{"formula": "CaY2Te4", "sg": "P2/m", "xc": "r2SCAN+rVV10", "density [g/cm³]": 5.04, "energy above competing phases [meV/atom]": 13, "cohesive energy [eV/atom]": 4.72}
{"formula": "Mg8ZnIr7F48", "sg": "R-3", "xc": "DFT-r2SCAN", "density [g/cm³]": 5.26, "energy above competing phases [meV/atom]": 32, "cohesive energy [eV/atom]": 4.17, "states at Fermi level [per eV per atom]": 0.47}
{"formula": "MnFeCoGe", "sg": "F-43m", "xc": "DFT-r2SCAN", "density [g/cm³]": 8.82, "energy above competing phases [meV/atom]": 129, "cohesive energy [eV/atom]": 4.20, "states at Fermi level [per eV per atom]": 0.48}
{"formula": "tetragonal dicopper oxide (Cu2O)", "sg": "No. 136", "xc": "DFT-r2SCAN", "density [g/cm³]": 7.03, "cohesive energy [eV/atom]": 3.79, "states at Fermi level [per eV per atom]": 0.054, "experiment": "Cu2O (Pn-3m): cohesive energy 1094.4 kJ/mol (298.15 K, atomisation enthalpy at 298 K); Cu2O (cuprite, Pn-3m): density 6.104 g/cm³ (X-ray density from cell volume, diffraction)"}
{"formula": "triclinic OsSbTe", "sg": "No. 2", "case": "NM calculation", "xc": "r2SCAN+rVV10", "density [g/cm³]": 10.90, "cohesive energy [eV/atom]": 4.71, "experiment": "OsSbTe (arsenopyrite type, P21/c): density 10.96 g/cm³ (298 K, X-ray density)"}
{"formula": "rhombohedral HgCd2O3", "sg": "No. 166", "xc": "DFT-r2SCAN", "density [g/cm³]": 8.68, "energy above competing phases [meV/atom]": 7, "cohesive energy [eV/atom]": 2.82}
{"formula": "trigonal RbLaAg2Sb2", "sg": "No. 164", "xc": "r2SCAN+rVV10", "density [g/cm³]": 6.25, "energy above competing phases [meV/atom]": -14, "cohesive energy [eV/atom]": 3.53}
{"formula": "orthorhombic DyBiSe3", "sg": "No. 62", "xc": "r2SCAN+rVV10", "density [g/cm³]": 7.74, "energy above competing phases [meV/atom]": 15}
{"formula": "orthorhombic PtSbP", "sg": "No. 61", "case": "NM calculation", "xc": "r2SCAN+rVV10", "density [g/cm³]": 9.95, "cohesive energy [eV/atom]": 4.71}
{"formula": "Y3GeN2", "sg": "C2/m", "xc": "DFT-r2SCAN", "density [g/cm³]": 5.73, "energy above competing phases [meV/atom]": 128, "cohesive energy [eV/atom]": 5.81, "states at Fermi level [per eV per atom]": 0.25}
{"formula": "B3 beryllium telluride", "xc": "r2SCAN+rVV10", "density [g/cm³]": 5.03, "energy above competing phases [meV/atom]": -460, "cohesive energy [eV/atom]": 3.64, "experiment": "density 5.09 g/cm³, cohesive energy 661 kJ/mol, or 3.43 eV per atom (heats of formation)"}
{"formula": "orthorhombic SiP", "sg": "Cmc21", "xc": "r2SCAN+rVV10", "density [g/cm³]": 2.37, "energy above competing phases [meV/atom]": -42, "cohesive energy [eV/atom]": 4.36, "experiment": "density 2.4 g/cm³ (powder)"}
{"formula": "Er2Ir2Al", "sg": "Immm", "xc": "DFT-r2SCAN", "density [g/cm³]": 12.66, "energy above competing phases [meV/atom]": -22, "states at Fermi level [per eV per atom]": 0.41}
{"formula": "orthorhombic ZnSnN2", "sg": "Pna21", "xc": "DFT-r2SCAN", "density [g/cm³]": 6.52, "energy above competing phases [meV/atom]": -69, "cohesive energy [eV/atom]": 3.64}
{"formula": "tetragonal K2Sc2Bi2S", "sg": "No. 139", "xc": "r2SCAN+rVV10", "density [g/cm³]": 4.74, "energy above competing phases [meV/atom]": -39, "cohesive energy [eV/atom]": 3.78, "states at Fermi level [per eV per atom]": 0.18}
{"formula": "Pt4AlGe3", "sg": "Cm", "xc": "DFT-r2SCAN", "density [g/cm³]": 12.70, "energy above competing phases [meV/atom]": 122, "cohesive energy [eV/atom]": 5.25, "states at Fermi level [per eV per atom]": 0.33}